PBEsol run on β-Si3N4(0001) covered with NH2 (6.0 nm⁻²) and NH (6.0 nm⁻²), band of the wag of CH2 bonded to C and N (mixed with the umbrella of CH3 bonded to C; 2 modes per cell) at the reacting site before the step N-Hf(NH2)(NEtMe)2* + NH3 → N-Hf(NH2)2(NEtMe)* + HNEtMe (earlier: Hf(NEtMe)4 binds at N-H and loses NEtMe as HNEtMe, then NH3 replaces the grafted group's NEtMe with NH2, releasing HNEtMe), 1.5 nm² cell (remark: not checked against measurements) finished: integrated IR absorption intensity per cell, polarised along the surface normal = 1.7 km/mol
optB88-vdW on rev-vdW-DF2 geometries run on clean NiAl(110) surface, ordered monolayer of the thiol C12H26S (R-SH → RS* + ½ H2, R = dodecyl), 4.33 molecules per nm², 1 per cell (remark: this kind of calculation missed its lab check; such changes were mostly too negative; noisy by about 0.05 eV) finished: work function difference (coated minus uncoated) = -1.26 eV
rev-vdW-DF2 run on a single Ru adatom on monolayer WS2 under 1.5% of biaxial tension (remark: the same calculation in r2SCAN+rVV10 missed its lab check on metal adatoms) finished: adatom adsorption energy, E_ads = E(slab+atom) − E(slab) − E(atom) = -2.940 eV
r²SCAN run on amorphous Ga-Zn-O with Ga:Zn = 1:2, Zn atom (bonded to 4 O; 2.42 Å from the defect) at interstitial H (charge +1; as a hydroxyl; nearest metals Zn at 2.3 Å, Zn at 2.4 Å, Ga at 2.5 Å, Zn at 2.5 Å and Zn at 2.5 Å) (remark: such values missed their lab check; a learned potential made the glass) finished: ⁶⁷Zn C_Q = -14.3 MHz, asymmetry parameter η of the electric field gradient tensor = 0.89
r2SCAN molecular dynamics run on rearranged form of hydroxylated hexagonal La2O3(0001), with OH, recoil ejection of OH from the surface, kick along the outward normal to the group OH as a whole, which has 2 O-La bonds to the surface and whose O lies 0.76 Å below the highest atom, 1.20 nm² cell at 0 K, one trajectory after a recoil of 6.239 eV finished: surface-normal KE of OH at 6.49 fs = 5.72 eV, surface-normal KE of OH at 13.42 fs = 4.80 eV, surface-normal KE of OH at 19.66 fs = 4.08 eV, surface-normal KE of OH at 27.79 fs = 3.36 eV, surface-normal KE of OH at 36.62 fs = 2.81 eV, surface-normal KE of OH at 45.62 fs = 2.42 eV
r2SCAN+rVV10 run on α-cristobalite SiO2(101) with 4.9 single silanols per nm², reaction B-O-H* + InMe3 → B-O-InMe2* + CH4 (next cycle's ligand exchange; following O-H* + BCl3 → O-BCl2* + HCl and then O-BCl2* + H2O → O-BCl(OH)* + HCl and then O-BCl(OH)* + H2O → O-B(OH)2* + HCl; the grafted B is bonded to one O of the surface), 1.63 nm² cell (remark: not checked against measurements; other bonds change too) finished: overall reaction energy ΔE (isolated reactants → isolated products) = -1.68 eV, energy of reaction with all products still adsorbed, relative to the isolated reactants = -1.77 eV, E_des of the gas-phase product = 0.09 eV
LAK on r2SCAN geometries run on amorphous Ga-Zn-O with Ga:Zn = 2:1, O atom (bonded to 1 Ga and 2 Zn; 2.80 Å from the defect) at an O vacancy (charge 0; the missing O was bonded to 2 Ga and 1 Zn; nearest metals Zn at 1.5 Å, Ga at 1.6 Å, Ga at 1.8 Å, Ga at 3.1 Å and Ga at 3.3 Å) (remark: such values missed their lab check; a learned potential made the glass) finished: nuclear quadrupole coupling constant C_Q of ¹⁷O = 4.77 MHz
r2SCAN-D4//ωB97X-D3(BJ) run on gas-phase reaction of the N,N'-dimethylacetamidinate complex Rh(Me-amd)(CO)2 with CH3SH to form Rh(CH3S)(CO)2 and N,N'-dimethylacetamidine, HMe-amd: N,N'-dimethylacetamidine, Me-amd: N,N'-dimethylacetamidinate (remark: the same calculation in ωB97M-V missed its lab check on activation energies; the saddle lies below the separated products) finished: activation enthalpy ΔH‡ at 298 K for the singlet pathway from isolated reactants = 9.1 kJ mol⁻¹
optB88-vdW on rev-vdW-DF2 geometries run on (100) face of bare copper, ordered monolayer of the thiol C7H8S (R-SH → RS* + ½ H2, R = benzyl) (remark: this kind of calculation missed its lab check; without the metal adatoms that real thiolates bind) finished: surface density that minimises the energy per adsorbed molecule (3.94, 4.51 and 5.26 compared) = 3.94 molecules/nm²
LAK on r2SCAN geometries run on low-density a-InGaZnO4 (ρ = 5.53 g/cm³), O atom (bonded to 1 In, 1 Ga and 2 Zn; 2.74 Å from the defect) at two interstitial H from a split H2 (charge 0; as one H on metal and a hydroxyl; the metals nearest to either H are Zn at 1.6 Å, Ga at 2.4 Å, Zn at 2.5 Å, Ga at 2.6 Å and Zn at 2.7 Å) (remark: such values missed their lab check; a learned potential made the glass) finished: nuclear quadrupole coupling constant C_Q of ¹⁷O = -3.03 MHz
RPBE//rev-vdW-DF2 run on reaction NiCl2* + Al* → AlCl* + NiCl* on Al-terminated Ni2Al3(10-11) (remark: the saddle is only one stage's, and another may be higher; DFT didn't follow the whole path) finished: E_TS − E_IS, with the reactants adsorbed separately as the initial state = 0.84 eV
PBEsol on HSE06 geometries run on SiO2 on the polar faces of 4H-SiC (model 3), O vacancy (charge 0; 1.7 Å into the amorphous SiO2 from the interface at the C face (000-1) of 4H-SiC; nearest its centre are Si at 1.4 Å, Si at 1.4 Å and O at 2.3 Å) in a stack (remark: atoms' shifts narrowly missed their lab check; one small model of the interface) finished: defect-induced chemical shift of the oxygen 1s binding energy (initial state, one atom, higher-valued of 2 environments at 2.7 Å from the defect centre) = 0.09 eV, defect-induced initial-state C 1s CLS of a single atom at 2.8 Å from the centre of the defect = -0.06 eV, defect-induced initial-state O 1s CLS of a single atom at 2.9 Å from the centre of the defect = 0.16 eV, defect-induced initial-state C 1s CLS of a single atom at 2.9 Å from the centre of the defect = -0.07 eV, defect-induced initial-state Si 2p CLS of a single atom at 3.2 Å from the centre of the defect = 0.06 eV, defect-induced initial-state Si 2p CLS of a single atom at 3.3 Å from the centre of the defect = -0.13 eV